DFT results

Calculations on the surface reaction CH₃CO_ads → CH₂CO_ads + H_ads on Ir(111) with 7.8 × 10¹⁴ cm⁻² of preadsorbed CO (periodic surface cell of 1.03 square nanometres) with r2SCAN+rVV10//rev-vdW-DF2 (remark: not checked against measurements; the layer rearranges into a higher form than its reference, and a lower one may exist) yield a reaction energy (each species adsorbed separately) of 0.62 eV.
With r2SCAN on r2SCAN+rVV10 geometries, we obtain for the reaction Si-CH3 + HF → Si-F + CH4 of one molecule with one Si-CH3 bond in non-crystalline SiC hydrogenated to 42 at.% H (cell formula Si₄₀C₄₄H₆₀) (at one 1.88 Å bond picked for a low transition state, with the attacked Si bonded to 2 C and 2 Si, and the leaving C to 3 H and 1 Si at angles of 108°, 109° and 114° to the bond) (remark: the same calculation in r2SCAN+rVV10 missed its lab check on reaction energies; the glass is a bond-switching model) a reaction energy (from the free gas and the empty glass, with the by-product removed to the gas, negative if favourable) of -1.84 eV.
With HSE06-D3(BJ)//r2SCAN+rVV10, we obtain for the reaction Ru(cymene)(chd·H)* + H2 → Ru(chd·H)(H2)* + cymene (with further changes of bonds) on methylated amorphous SiO2 (a model of SiOCH), with 2.8 Si-CH3 and 1.4 OH per nm², carrying the product of O-H* + Ru(cymene)(chd) → O-Ru(cymene)(chd·H)* (1.45 nm² cell) (remark: not checked against measurements; one patch of a glass that a learned potential made; other bonds change too; the slab may have a lower form) a reaction energy (from the separated reactants to the adsorbed products) of 0.41 eV, a reaction energy (from the separated reactants to the separated products) of 1.24 eV and a desorption energy of the gaseous product of 0.84 eV.
With RPBE//r2SCAN+rVV10, we obtain for the reaction iPrOH → OiPr* + H* (by O-H scission; iPrOH = isopropanol) on clean (0001) facet of Ru (1.01 nm² periodic slab model) (remark: not checked against measurements) a reaction energy (from the separated reactants to the adsorbed products) of -0.47 eV.
With r2SCAN+rVV10, we obtain for the reaction H* + H* → H2(g) (recombinative desorption) at two bonded surface atoms (Ge-H and Ge-H) on H-covered Si(110) (1.25 nm² cell) (remark: not checked against measurements; other bonds change too; the surface rearranged as it relaxed) a reaction energy (to the separated products) of 1.53 eV, a reaction energy (to the adsorbed products, before desorption) of 1.48 eV and a desorption energy of the gaseous product of 0.05 eV.
Calculations on CH₃N(C)CHCN(CH)CH₃* → CH₃N(C)CHCN(C)CH₃* + H* on Co(0001) with r2SCAN+rVV10//rev-vdW-DF2 (remark: not checked against measurements) yield a reaction energy (each species adsorbed separately) of -0.18 eV.
Calculations on the reaction Hf(NMe2)4 → Hf(NMe2)3* + NMe2* (Hf(NMe2)4 = tetrakis(dimethylamido)hafnium) at a full inhibitor layer of chlorotrimethylsilane (bound by SiMe3Cl → SiC3H9* + Cl*; 2.0 per nm²) on clean (110) facet of W (1.48 nm² periodic slab model) with rev-vdW-DF2//r2SCAN+rVV10 (remark: not checked against measurements; a product has no bond to the surface, and might desorb; the inhibitors move aside, over an unknown barrier) yield a reaction energy (from the separated reactants to the adsorbed products) of -0.93 eV.
With r2SCAN+rVV10//rev-vdW-DF2, we obtain for the surface dissociation step CHNH₂* + * → CHNH* + H* on Al/Ni-terminated NiAl(110) (remark: not checked against measurements) a reaction energy (each species adsorbed separately) of -0.44 eV.
Calculations on the step MoO₂Cl₂* + Si* → MoO₂Cl* + SiCl* on Mo₃Si(110) with Si termination with RPBE//rev-vdW-DF2 (remark: this method puts whole depositions too far uphill) yield a reaction energy (each species adsorbed separately) of -0.71 eV.
With r2SCAN+rVV10, we obtain for the reaction MoCl5 → MoCl5* (in which the surface's Si-Si bond parts) on H/Si(100)-(2×1) at one H per dimer atom (1.18 nm² periodic slab model) (remark: not checked against measurements; other bonds change too) a reaction energy (from the separated reactants to the adsorbed products) of -0.41 eV.
Calculations on *Al(C₂H₅)₃ + *RuCl₂(CO)₃ → *Al(C₂H₅)₃Cl + *RuCl(CO)₃ on Al-terminated RuAl(100) with r2SCAN+rVV10//rev-vdW-DF2 (remark: this method puts whole depositions too far uphill; a pose with a barely broken bond is lower) yield a reaction energy (each species adsorbed separately) of -0.30 eV.
Calculations on the reaction MoO2Cl2 → MoO2Cl* + Cl* at a full inhibitor layer of methoxytrimethylsilane (bound by SiMe3(OMe) → SiC4H11O* + ½ H2; 2.6 per nm²), less one molecule per cell, on clean (110) facet of Mo (1.54 nm² periodic slab model) with optB88-vdW//r2SCAN+rVV10 (remark: not checked against measurements) yield a reaction energy (from the separated reactants to the adsorbed products) of -5.05 eV.